Relaxed structures from a DFT study of a regular Si-N bond near the interface of nitrided SiO2 on the polar faces of 4H-SiC

They can include metastable forms and reference structures, such as a clean host or a free molecule. Learned potentials proposed many of the starting structures, and made any amorphous part.

A reaction's end (C83FH4N13O62Si122), relaxed in r2SCAN:
285
Lattice="11.0972 0 0 -0.4268 11.089 0 -0.4669 -0.38 26.8402" pbc="T T T"
C 7.985 0.702 0.547
C 2.027 2.059 0.715
C 3.286 7.289 0.695
C 0.208 7.948 0.686
C 10.129 2.94 0.798
C 6.341 6.515 0.755
N 5.005 1.378 0.926
C 1.215 5.058 0.866
N 8.374 8.786 0.889
N 5.405 9.566 0.868
N 2.45 10.25 0.943
N 10.543 10.971 0.899
N 7.095 3.608 0.973
N 4.193 4.285 0.974
N 9.25 5.824 1.008
Si 9.729 1.136 1.309
Si 5.027 7.853 1.28
Si 1.994 8.551 1.332
Si 10.046 9.289 1.296
Si 7.103 10.008 1.255
Si 1.577 0.325 1.361
Si 6.681 1.902 1.353
Si 3.757 2.589 1.363
Si 0.764 3.332 1.426
Si 8.777 4.135 1.432
Si 5.842 4.777 1.436
Si 2.945 5.515 1.427
Si 8.049 7.076 1.404
Si 4.139 10.758 1.362
Si -0.158 6.25 1.466
C 9.684 1.134 3.215
C 6.71 1.857 3.244
C 4.994 7.773 3.199
C 1.992 8.497 3.23
C 10.126 9.239 3.211
C 7.129 10.029 3.187
C 1.578 0.379 3.251
C 3.713 2.591 3.26
C 0.746 3.334 3.294
C 8.831 4.088 3.3
C 5.856 4.828 3.303
C 2.882 5.564 3.295
C -0.119 6.288 3.318
C 7.98 7.057 3.28
C 4.142 10.733 3.251
Si 8.838 10.487 3.846
Si 6.277 0.14 3.879
Si 3.287 0.87 3.892
Si 0.3 1.605 3.886
Si 8.407 2.353 3.89
Si 5.426 3.09 3.9
Si 2.454 3.829 3.914
Si 10.547 4.561 3.923
Si 7.557 5.329 3.922
Si 4.583 6.063 3.905
Si 1.591 6.787 3.908
Si 9.69 7.539 3.905
Si 6.699 8.298 3.86
Si 3.71 9.006 3.864
Si 0.722 9.739 3.874
C 6.276 0.138 5.782
C 3.29 0.873 5.788
C 0.3 1.607 5.779
C 8.412 2.351 5.785
C 5.432 3.093 5.79
C 2.448 3.834 5.798
C 10.549 4.569 5.803
C 7.558 5.325 5.804
C 4.58 6.063 5.794
C 1.588 6.791 5.799
C 9.688 7.537 5.793
C 6.695 8.283 5.771
C 3.711 9.004 5.773
C 0.727 9.737 5.773
C 8.836 10.48 5.755
Si 1.581 0.371 6.398
Si 9.69 1.11 6.394
Si 6.707 1.86 6.416
Si 3.728 2.6 6.411
Si 0.736 3.335 6.408
Si 8.834 4.084 6.407
Si 5.852 4.824 6.421
Si 2.876 5.564 6.415
Si -0.128 6.304 6.41
Si 7.979 7.05 6.417
Si 4.995 7.784 6.416
Si 2.008 8.514 6.42
Si 10.118 9.259 6.41
Si 7.129 9.999 6.405
Si 4.141 10.73 6.411
C 1.584 0.367 8.28
C 9.69 1.106 8.275
C 6.707 1.864 8.308
C 3.733 2.605 8.291
C 0.736 3.338 8.291
C 8.828 4.09 8.282
C 5.849 4.823 8.311
C 2.878 5.564 8.295
C -0.133 6.31 8.289
C 7.982 7.046 8.312
C 4.993 7.779 8.31
C 2.006 8.513 8.32
C 10.119 9.262 8.306
C 7.127 9.996 8.302
C 4.14 10.729 8.31
Si -0.117 -0.103 8.936
Si 7.987 0.631 8.935
Si 4.998 1.369 8.94
Si 2.035 2.081 8.889
Si 10.094 2.839 8.87
Si 7.132 3.594 8.937
Si 4.145 4.329 8.948
Si 1.164 5.097 8.892
Si 9.268 5.806 8.934
Si 6.272 6.548 8.945
Si 8.412 8.774 8.94
Si 5.42 9.497 8.946
Si 3.288 7.281 8.956
Si 0.292 8.024 8.951
Si 2.43 10.238 8.953
C 10.086 2.838 10.722
C -0.11 -0.094 10.845
C 7.989 0.636 10.836
C 4.994 1.37 10.838
C 2.045 2.072 10.752
C 7.139 3.6 10.835
C 1.164 5.109 10.754
C 9.272 5.803 10.84
C 6.275 6.548 10.842
C 8.415 8.781 10.836
C 5.414 9.487 10.848
C 4.147 4.331 10.858
C 3.279 7.274 10.864
C 0.28 8.021 10.862
C 2.423 10.233 10.866
Si 0.733 3.337 11.159
Si 9.709 1.147 11.444
Si 6.702 1.876 11.448
Si 8.866 4.066 11.445
Si 7.99 7.05 11.442
Si 1.59 0.398 11.506
Si 3.705 2.604 11.467
Si 5.865 4.825 11.483
Si 2.844 5.544 11.492
Si -0.12 6.28 11.494
Si 4.985 7.755 11.496
Si 1.985 8.499 11.491
Si 10.119 9.282 11.48
Si 7.119 10.001 11.457
Si 4.14 10.73 11.464
C 0.734 3.331 12.884
C 6.688 1.887 13.324
C 7.998 7.061 13.308
C 7.109 10.011 13.346
C 9.724 1.174 13.351
C 3.69 2.616 13.378
C 8.902 4.052 13.372
C 5.904 4.836 13.399
C 2.823 5.508 13.429
C 4.967 7.727 13.42
C 1.968 8.492 13.376
C 10.113 9.314 13.391
C 4.136 10.718 13.355
C 1.593 0.42 13.498
C -0.126 6.258 13.451
Si 6.253 0.16 13.949
Si 0.362 1.842 13.91
Si 8.407 2.362 13.939
Si 2.214 3.741 13.897
Si -0.369 4.39 13.913
Si 7.662 5.337 13.933
Si 3.683 8.99 13.935
Si 8.804 10.551 13.947
Si 3.334 0.893 14.013
Si 5.423 3.134 14
Si 9.676 7.586 13.969
Si 6.697 8.265 13.979
Si 4.548 5.966 14.058
Si 1.571 6.741 14.09
Si 0.717 9.748 14.078
C 0.738 3.302 15.207
O 7.958 5.451 15.547
H 6.709 8.26 15.46
O 3.638 0.977 15.639
O 8.389 2.188 15.605
O 3.489 8.965 15.559
O 8.552 10.732 15.585
N 6.294 0.406 15.695
O 4.533 5.676 15.695
N 9.5 7.781 15.679
N 5.386 3.109 15.764
N 0.733 9.438 15.827
N 1.65 6.813 15.867
Si 7.91 0.718 16.21
Si 5.055 1.47 16.304
H 0.726 3.279 16.296
Si 2.138 8.457 16.303
Si 8.996 6.315 16.448
Si 5.003 4.505 16.742
O 10.39 5.464 16.668
Si -0.625 8.78 16.707
H 8.535 3.261 17.003
Si 0.628 6.269 17.179
O 6.089 5.212 17.716
O 0.038 7.693 17.729
O 7.907 0.834 17.785
F 8.569 3.706 17.831
O 3.908 3.926 17.834
O 8.234 6.781 17.764
O 2.596 8.446 17.83
O 9.751 9.691 17.836
O 4.907 1.516 17.92
Si 6.886 6.349 18.533
O 1.17 5.663 18.605
O 5.981 7.688 18.706
O 0.294 0.639 18.825
Si 3.998 2.59 18.764
O 2.517 1.99 18.983
Si 10.014 10.468 19.226
Si 7.624 0.384 19.305
Si 2.476 8.857 19.375
O 6.031 10.341 19.364
O 2.091 10.427 19.406
Si 1.725 0.74 19.585
O 9.014 -0.233 19.809
Si 5.544 8.831 19.765
O 7.437 5.802 19.941
Si 0.687 6.375 20.026
O 3.953 8.762 20.008
O 10.147 6.216 20.116
O 1.435 7.836 20.097
O 7.414 1.738 20.152
O 4.633 2.812 20.224
O -0.373 9.801 20.563
Si 8.809 5.522 20.754
O 8.939 3.9 20.91
O 1.401 0.868 21.182
O 6.224 8.431 21.17
Si 7.925 2.714 21.354
O 1.199 5.649 21.388
Si 5.132 2.615 21.746
Si 0.205 10.667 21.834
O 6.55 3.382 21.919
O 5.435 1.07 22.154
O 8.574 6.17 22.211
O 7.585 10.421 22.166
O 8.653 1.829 22.507
Si 6.599 9.201 22.523
O 10.519 0.023 22.783
O 3.984 3.116 22.754
O 1.264 9.902 22.797
Si 8.965 0.32 23.006
Si 1.296 5.779 22.992
O 5.301 9.809 23.264
O 2.348 6.921 23.441
Si 5.275 0.24 23.536
O 1.833 4.372 23.549
Si 7.731 6.615 23.492
O 7.332 8.169 23.482
O 6.399 5.706 23.662
O -0.096 6.124 23.729
O 3.714 0.231 23.871
Si 3.186 3.66 24.038
Si 2.035 10.356 24.156
O 8.615 0.006 24.575
O 4.59 7.316 24.694
O 6.134 0.873 24.778
O 4.203 4.678 24.78
Si 5.3 5.86 24.826
O 8.637 6.525 24.808
Si 2.993 7.522 24.787
O 2.575 9.058 24.93
O 1.503 0.128 25.125
O 2.648 2.533 25.07
Si 10.129 6.047 25.09
O -0.055 2.154 25.207
O 8.268 2.367 25.349
Si 7.596 0.866 25.512
O 9.988 4.466 25.461
Si 1.423 1.65 25.678
Si 9.734 2.909 25.819
O 2.527 6.701 26.118
O -0.287 7.143 26.116
O 6.133 5.862 26.206
H 0.793 4.684 26.615

A reaction's end (C83FH4N13O62Si122), relaxed in r2SCAN:
285
Lattice="11.0972 0 0 -0.4268 11.089 0 -0.4669 -0.38 26.8402" pbc="T T T"
C 8 0.715 0.546
C 2.04 2.059 0.708
C 6.35 6.509 0.746
C 3.299 7.29 0.69
C 0.226 7.948 0.698
C 10.149 2.941 0.8
N 5.013 1.365 0.925
C 1.229 5.053 0.862
N 8.387 8.779 0.882
N 5.417 9.558 0.86
N 2.46 10.239 0.934
N 10.553 10.963 0.891
N 7.104 3.597 0.973
N 4.205 4.275 0.964
N 9.261 5.814 1.006
Si 7.116 10.002 1.242
Si 1.587 0.316 1.347
Si 9.743 1.132 1.304
Si 5.039 7.845 1.277
Si 2.005 8.543 1.34
Si 10.057 9.281 1.295
Si 6.688 1.894 1.357
Si 3.768 2.579 1.359
Si 0.78 3.327 1.429
Si 8.787 4.126 1.432
Si 5.852 4.767 1.428
Si 2.957 5.508 1.417
Si 8.059 7.066 1.397
Si 4.149 10.746 1.357
Si -0.147 6.241 1.466
C 1.586 0.359 3.24
C 9.693 1.116 3.208
C 6.716 1.837 3.243
C 5.002 7.754 3.192
C 2.002 8.478 3.231
C 10.133 9.22 3.207
C 7.137 10.011 3.176
C 4.149 10.712 3.244
C 3.721 2.573 3.254
C 0.756 3.316 3.292
C 8.838 4.069 3.297
C 5.863 4.809 3.295
C 2.891 5.546 3.287
C -0.111 6.267 3.315
C 7.987 7.037 3.272
Si 8.845 10.466 3.838
Si 6.283 0.117 3.871
Si 3.294 0.848 3.883
Si 0.309 1.584 3.878
Si 8.415 2.331 3.884
Si 5.433 3.069 3.894
Si 2.462 3.809 3.908
Si 10.554 4.54 3.919
Si 7.563 5.307 3.916
Si 4.591 6.041 3.899
Si 1.599 6.764 3.904
Si 9.697 7.516 3.9
Si 6.707 8.276 3.851
Si 3.718 8.983 3.86
Si 0.729 9.718 3.868
C 8.84 10.446 5.744
C 6.28 0.102 5.771
C 3.294 0.839 5.778
C 0.306 1.574 5.769
C 8.416 2.317 5.775
C 5.435 3.06 5.781
C 2.452 3.802 5.791
C 10.552 4.535 5.797
C 7.56 5.29 5.796
C 4.583 6.029 5.787
C 1.592 6.755 5.794
C 9.692 7.501 5.787
C 6.698 8.247 5.761
C 3.715 8.968 5.766
C 0.731 9.702 5.765
Si 1.585 0.334 6.387
Si 9.695 1.075 6.381
Si 6.71 1.823 6.404
Si 3.73 2.565 6.402
Si 0.739 3.301 6.4
Si 8.836 4.048 6.399
Si 5.854 4.788 6.414
Si 2.879 5.528 6.411
Si -0.124 6.267 6.406
Si 7.982 7.013 6.409
Si 4.998 7.747 6.41
Si 2.012 8.476 6.414
Si 10.121 9.222 6.4
Si 7.132 9.961 6.393
Si 4.145 10.692 6.4
C 1.583 0.318 8.267
C 9.692 1.058 8.258
C 6.706 1.814 8.292
C 3.731 2.558 8.28
C 0.736 3.294 8.282
C 8.828 4.042 8.271
C 5.847 4.774 8.303
C 2.878 5.516 8.291
C -0.131 6.261 8.284
C 7.981 6.996 8.303
C 4.992 7.728 8.303
C 2.006 8.462 8.314
C 10.119 9.212 8.294
C 7.127 9.944 8.285
C 4.139 10.677 8.296
Si 7.989 0.576 8.912
Si 4.994 1.315 8.92
Si 2.03 2.031 8.873
Si 10.094 2.79 8.857
Si 7.13 3.543 8.924
Si 4.143 4.279 8.943
Si 1.166 5.049 8.893
Si 9.268 5.756 8.927
Si 6.272 6.497 8.938
Si 0.291 7.973 8.945
Si 8.412 8.721 8.927
Si 5.42 9.444 8.934
Si 2.428 10.185 8.941
Si -0.546 10.934 8.919
Si 3.288 7.229 8.955
C 2.031 2.01 10.731
C 10.084 2.777 10.707
C 7.991 0.564 10.802
C 4.984 1.302 10.809
C 7.133 3.534 10.818
C 1.168 5.051 10.762
C 9.27 5.74 10.831
C 6.272 6.483 10.835
C 8.411 8.715 10.819
C 5.411 9.42 10.835
C -0.544 10.93 10.824
C 4.142 4.267 10.856
C 3.277 7.21 10.868
C 0.274 7.958 10.855
C 2.415 10.168 10.851
Si 0.727 3.277 11.152
Si 9.703 1.081 11.422
Si 6.7 1.795 11.402
Si 3.688 2.531 11.437
Si 8.86 4 11.428
Si 7.988 6.986 11.432
Si 7.119 9.934 11.438
Si 4.133 10.661 11.441
Si 1.577 0.333 11.481
Si 5.862 4.759 11.476
Si 2.851 5.48 11.514
Si -0.125 6.218 11.494
Si 4.985 7.686 11.498
Si 1.978 8.434 11.485
Si 10.11 9.219 11.467
C 0.727 3.267 12.878
C 9.714 1.101 13.326
C 6.68 1.781 13.251
C 3.654 2.519 13.337
C 8.892 3.973 13.347
C 7.992 6.987 13.296
C 7.108 9.932 13.324
C 4.123 10.633 13.326
C 5.899 4.74 13.396
C 4.968 7.645 13.426
C 1.955 8.417 13.371
C 10.097 9.244 13.377
C 1.567 0.345 13.46
C 2.839 5.432 13.487
C -0.135 6.187 13.459
Si 6.243 0.066 13.921
Si 0.343 1.77 13.891
Si 8.38 2.276 13.895
Si 5.391 2.998 13.891
Si 2.204 3.661 13.903
Si -0.388 4.313 13.903
Si 7.66 5.255 13.913
Si 3.675 8.908 13.922
Si 8.793 10.486 13.938
Si 3.303 0.794 13.97
Si 9.664 7.52 13.97
Si 6.697 8.194 13.969
Si 4.585 5.88 14.12
Si 1.56 6.67 14.108
Si 0.697 9.682 14.053
C 0.715 3.222 15.202
H 6.718 8.199 15.449
O 8.294 2.106 15.537
O 7.973 5.393 15.518
O 3.469 8.89 15.544
O 3.558 0.827 15.605
N 5.344 2.844 15.601
O 8.543 10.677 15.579
N 6.266 0.237 15.682
N 9.481 7.741 15.686
O 4.708 5.659 15.781
N 0.702 9.405 15.804
N 1.609 6.771 15.892
H 6.263 3.097 15.96
Si 7.87 0.654 16.186
Si 4.986 1.288 16.247
H 0.695 3.192 16.291
Si 2.101 8.428 16.287
Si 8.943 6.287 16.451
Si 10.438 8.779 16.705
O 10.321 5.439 16.782
Si 5.1 5.004 17.226
Si 0.577 6.268 17.217
F 6.512 4.242 17.364
O 8.084 6.722 17.71
O 0.002 7.707 17.742
O 7.837 0.849 17.757
O 2.553 8.476 17.809
O 9.741 9.716 17.837
O 4.849 1.482 17.853
O 4.018 4.02 17.942
O 5.437 6.23 18.23
O 1.159 5.718 18.649
Si 4.038 2.595 18.736
Si 6.848 6.861 18.717
O 0.291 0.697 18.776
O 2.517 2.077 18.93
O 6.505 8.43 18.858
Si 9.998 10.54 19.203
Si 7.65 0.612 19.334
Si 2.508 8.948 19.332
O 2.099 10.511 19.359
Si 1.724 0.821 19.531
O 5.924 10.8 19.687
O 9.006 -0.115 19.785
O 4.019 8.896 19.878
Si 5.589 9.23 19.917
Si 0.708 6.497 20.042
O 7.601 2.046 20.055
O 7.436 6.168 20.05
O 10.16 6.438 20.135
O 1.501 7.932 20.111
O 4.689 2.706 20.204
O -0.391 9.893 20.553
Si 8.82 5.798 20.81
O 8.919 4.176 20.954
O 1.403 0.957 21.128
Si 7.959 2.935 21.36
O 1.185 5.736 21.394
O 6.046 8.672 21.36
Si 5.153 2.655 21.746
Si 0.199 10.775 21.808
O 6.53 3.504 21.896
O 5.531 1.156 22.25
O 7.602 10.554 22.184
O 8.649 6.419 22.279
O 8.673 2.002 22.488
O 3.96 3.151 22.706
Si 6.616 9.375 22.674
O 10.528 0.176 22.761
O 1.261 10.005 22.768
Si 8.975 0.486 22.994
Si 1.301 5.842 22.996
O 2.363 6.974 23.44
O 1.836 4.426 23.533
O 5.401 9.974 23.539
Si 7.764 6.768 23.559
O 7.382 8.323 23.584
Si 5.291 0.39 23.655
O 6.441 5.835 23.651
O -0.087 6.183 23.739
O 3.709 0.325 23.862
Si 3.189 3.707 24.007
Si 2.043 10.425 24.133
O 8.59 0.155 24.553
O 4.233 4.723 24.715
O 4.604 7.37 24.701
Si 5.319 5.915 24.805
Si 3.007 7.58 24.784
O 6.094 1.088 24.895
O 8.655 6.591 24.875
O 2.595 9.121 24.888
O 1.507 0.173 25.117
O 2.652 2.592 25.058
Si 10.151 6.094 25.105
O -0.041 2.202 25.203
O 8.274 2.475 25.376
Si 7.592 0.98 25.544
O 10.02 4.514 25.467
Si 1.437 1.693 25.672
Si 9.76 2.961 25.831
O 2.537 6.749 26.107
O -0.242 7.17 26.128
O 6.135 5.868 26.193
H 0.804 4.677 26.612

A reaction's end (C83FH4N13O62Si122), relaxed in HSE06:
285
Lattice="11.0972 0 0 -0.4268 11.089 0 -0.4669 -0.38 26.8402" pbc="T T T"
C 7.99 0.7 0.561
C 2.033 2.06 0.73
C 3.289 7.291 0.704
C 0.206 7.943 0.692
C 10.132 2.938 0.82
C 6.338 6.516 0.764
N 5.009 1.376 0.949
C 1.216 5.058 0.885
N 8.375 8.786 0.911
N 5.407 9.566 0.893
N 10.546 10.969 0.92
N 7.097 3.607 0.995
N 4.196 4.284 0.997
N 9.249 5.822 1.031
N 2.452 10.248 0.964
Si 9.732 1.133 1.327
Si 5.028 7.853 1.303
Si 1.993 8.549 1.347
Si 10.048 9.286 1.313
Si 7.105 10.007 1.275
Si 1.58 0.323 1.377
Si 6.684 1.901 1.37
Si 3.762 2.588 1.384
Si 0.768 3.331 1.443
Si 2.948 5.516 1.443
Si 8.047 7.075 1.421
Si 4.141 10.757 1.385
Si 8.777 4.135 1.452
Si 5.844 4.777 1.455
Si -0.16 6.248 1.484
C 9.685 1.133 3.229
C 4.994 7.773 3.215
C 1.993 8.496 3.243
C 10.127 9.238 3.224
C 7.13 10.029 3.201
C 1.579 0.378 3.265
C 6.712 1.855 3.259
C 3.714 2.591 3.276
C 0.748 3.333 3.308
C 8.832 4.087 3.317
C 5.857 4.828 3.318
C 2.884 5.565 3.309
C -0.119 6.287 3.333
C 7.979 7.057 3.294
C 4.143 10.733 3.268
Si 6.278 0.14 3.892
Si 3.288 0.869 3.905
Si 0.301 1.604 3.896
Si 8.409 2.352 3.902
Si 5.428 3.089 3.911
Si 2.455 3.829 3.925
Si 10.549 4.56 3.934
Si 7.558 5.328 3.934
Si 4.584 6.063 3.918
Si 1.591 6.787 3.919
Si 9.69 7.538 3.916
Si 6.699 8.298 3.872
Si 3.71 9.005 3.876
Si 0.723 9.738 3.884
Si 8.839 10.486 3.857
C 6.276 0.138 5.79
C 3.29 0.873 5.796
C 0.3 1.607 5.786
C 8.413 2.35 5.793
C 5.433 3.093 5.797
C 2.448 3.834 5.806
C 10.549 4.568 5.811
C 7.558 5.325 5.812
C 4.581 6.063 5.802
C 1.588 6.791 5.807
C 9.688 7.537 5.801
C 6.695 8.283 5.779
C 3.711 9.004 5.781
C 0.727 9.736 5.78
C 8.837 10.479 5.762
Si 1.581 0.37 6.402
Si 9.69 1.109 6.398
Si 6.708 1.86 6.421
Si 3.729 2.6 6.415
Si 0.737 3.335 6.413
Si 8.834 4.084 6.411
Si 5.853 4.824 6.426
Si 2.877 5.563 6.419
Si -0.128 6.304 6.414
Si 7.979 7.05 6.423
Si 4.995 7.784 6.421
Si 2.008 8.513 6.426
Si 10.118 9.258 6.415
Si 7.129 9.999 6.41
Si 4.141 10.729 6.416
C 1.584 0.366 8.281
C 9.69 1.105 8.276
C 6.707 1.864 8.309
C 3.734 2.605 8.293
C 0.736 3.337 8.293
C 8.827 4.09 8.282
C 5.848 4.822 8.313
C 2.878 5.564 8.296
C -0.133 6.31 8.289
C 7.981 7.046 8.314
C 4.992 7.779 8.312
C 2.006 8.512 8.322
C 10.119 9.262 8.307
C 7.127 9.996 8.303
C 4.14 10.728 8.312
Si -0.117 -0.103 8.935
Si 7.987 0.631 8.934
Si 4.998 1.368 8.939
Si 2.036 2.079 8.886
Si 10.092 2.838 8.865
Si 7.131 3.594 8.937
Si 4.144 4.329 8.948
Si 1.164 5.098 8.888
Si 9.268 5.806 8.933
Si 6.272 6.548 8.944
Si 8.412 8.774 8.938
Si 5.42 9.496 8.945
Si 3.288 7.281 8.955
Si 0.292 8.023 8.95
Si 2.429 10.237 8.953
C 2.046 2.07 10.745
C 10.084 2.837 10.714
C 1.164 5.111 10.747
C -0.11 -0.094 10.839
C 7.988 0.636 10.83
C 4.993 1.369 10.833
C 7.139 3.6 10.831
C 9.272 5.802 10.835
C 6.274 6.547 10.838
C 8.414 8.782 10.83
C 5.412 9.486 10.843
C 4.147 4.332 10.855
C 3.279 7.273 10.86
C 0.278 8.02 10.857
C 2.422 10.232 10.861
Si 0.732 3.337 11.139
Si 9.707 1.147 11.435
Si 6.701 1.876 11.439
Si 8.866 4.065 11.438
Si 7.99 7.05 11.432
Si 7.117 10.001 11.448
Si 1.589 0.398 11.499
Si 3.704 2.604 11.459
Si 5.865 4.825 11.476
Si 2.843 5.543 11.486
Si -0.12 6.279 11.488
Si 4.984 7.753 11.49
Si 1.984 8.498 11.482
Si 10.117 9.282 11.471
Si 4.138 10.729 11.455
C 0.732 3.332 12.863
C 9.724 1.174 13.339
C 6.685 1.888 13.312
C 7.998 7.063 13.294
C 7.106 10.011 13.332
C 4.133 10.716 13.342
C 3.687 2.618 13.366
C 8.903 4.05 13.36
C 5.906 4.835 13.39
C 2.821 5.505 13.42
C -0.128 6.256 13.439
C 4.965 7.724 13.411
C 1.966 8.489 13.364
C 10.111 9.315 13.378
C 1.59 0.421 13.484
Si 6.249 0.162 13.933
Si 0.361 1.844 13.887
Si 8.406 2.359 13.925
Si 2.21 3.74 13.877
Si -0.369 4.388 13.894
Si 7.665 5.339 13.918
Si 3.681 8.988 13.921
Si 8.8 10.551 13.932
Si 3.333 0.894 13.996
Si 5.42 3.133 13.989
Si 4.547 5.962 14.048
Si 9.677 7.586 13.955
Si 6.697 8.265 13.963
Si 1.568 6.74 14.079
Si 0.716 9.747 14.061
C 0.736 3.301 15.176
H 6.712 8.262 15.442
O 7.968 5.458 15.527
O 3.483 8.961 15.542
O 3.637 0.978 15.618
O 8.386 2.181 15.588
O 8.542 10.73 15.566
N 6.288 0.409 15.675
O 4.532 5.666 15.683
N 9.501 7.786 15.663
N 5.38 3.108 15.75
N 0.732 9.437 15.803
N 1.647 6.814 15.854
Si 7.902 0.715 16.189
Si 5.05 1.472 16.285
H 0.725 3.275 16.264
Si 2.131 8.457 16.281
Si 9.001 6.321 16.43
O 10.393 5.471 16.647
Si 5.006 4.502 16.733
Si -0.62 8.782 16.688
H 8.577 3.226 16.984
Si 0.626 6.274 17.166
O 6.097 5.213 17.698
O 8.234 6.779 17.743
O 0.036 7.695 17.71
O 7.895 0.824 17.762
F 8.626 3.669 17.808
O 3.925 3.925 17.836
O 2.581 8.462 17.808
O 9.78 9.701 17.821
O 4.9 1.513 17.898
Si 6.893 6.346 18.52
O 1.161 5.668 18.595
O 5.988 7.68 18.706
O 0.291 0.651 18.823
Si 3.999 2.582 18.753
O 2.516 1.986 18.961
Si 10.02 10.474 19.215
Si 7.623 0.371 19.281
O 6.028 10.333 19.341
Si 2.468 8.86 19.353
O 2.083 10.428 19.401
Si 1.724 0.744 19.575
O 9.008 -0.254 19.777
Si 5.539 8.829 19.75
O 7.45 5.8 19.925
Si 0.684 6.378 20.018
O 3.948 8.759 19.975
O 7.419 1.718 20.138
O 10.149 6.206 20.118
O 1.429 7.839 20.074
O 4.621 2.778 20.221
O -0.372 9.826 20.562
Si 8.811 5.505 20.745
O 8.935 3.884 20.887
O 1.408 0.883 21.17
O 6.202 8.45 21.165
Si 7.92 2.701 21.334
O 1.197 5.672 21.389
Si 5.13 2.605 21.741
Si 0.208 10.692 21.83
O 6.546 3.376 21.886
O 5.443 1.07 22.174
O 8.57 6.13 22.21
O 7.614 10.405 22.162
O 8.635 1.825 22.499
Si 6.612 9.2 22.515
O 10.524 0.056 22.777
O 3.995 3.114 22.754
O 1.263 9.934 22.799
Si 8.967 0.324 23.004
Si 1.297 5.778 22.993
O 5.336 9.818 23.28
O 1.846 4.367 23.521
Si 7.738 6.599 23.488
O 2.339 6.917 23.459
O 7.343 8.149 23.452
Si 5.291 0.24 23.553
O 6.406 5.699 23.685
O -0.087 6.105 23.75
O 3.732 0.217 23.887
Si 3.192 3.662 24.031
Si 2.038 10.365 24.162
O 8.616 0.012 24.57
O 4.584 7.315 24.683
O 6.144 0.874 24.797
O 4.2 4.683 24.775
Si 5.295 5.864 24.833
O 8.648 6.526 24.802
Si 2.99 7.525 24.795
O 2.558 9.056 24.926
O 1.517 0.142 25.135
O 2.647 2.546 25.071
Si 10.132 6.045 25.106
O -0.045 2.167 25.233
O 8.282 2.361 25.369
Si 7.607 0.864 25.524
O 9.984 4.469 25.491
Si 1.433 1.66 25.692
Si 9.741 2.91 25.843
O 2.546 6.719 26.14
O -0.296 7.137 26.141
O 6.104 5.875 26.225
H 0.789 4.684 26.636
